Computed values

Crystal & Symmetry & Functional & Result \\
\hline
CrAsS & P2$_{1}$3 & r2SCAN & on-site magnetic moment m_Cr 2.86 Bohr magnetons; on-site magnetic moment m_As -0.11 Bohr magnetons; on-site magnetic moment m_S -0.05 Bohr magnetons \\
AmBrCl & Pnma & r2SCAN+rVV10 & on-site magnetic moment m_Am 6.58 Bohr magnetons \\
AuPd$_{3}$Fe & C2/c & r2SCAN & on-site magnetic moment m_Fe 3.53 Bohr magnetons; on-site magnetic moment m_Au 0.05 Bohr magnetons \\
KMnP2Se7 & P1 & r2SCAN+rVV10 & on-site magnetic moment m_Mn 3.83 Bohr magnetons \\
Be$_{8}$CoTi$_{3}$ & R3m & r2SCAN & on-site magnetic moment m_Co 0.96 Bohr magnetons \\
InCe$_{2}$Rb$_{3}$Se$_{6}$ & C2/m & r2SCAN+rVV10 & on-site magnetic moment m_Ce 1.02 Bohr magnetons \\
PbSnVCl6 & P-31c & r2SCAN+U+rVV10 & on-site magnetic moment m_V 2.50 Bohr magnetons \\
NpK$_{3}$O$_{2}$F$_{5}$ & I4$_{1}$/amd & r2SCAN & on-site magnetic moment m_Np 0.80 Bohr magnetons; on-site magnetic moment m_O -0.04 Bohr magnetons \\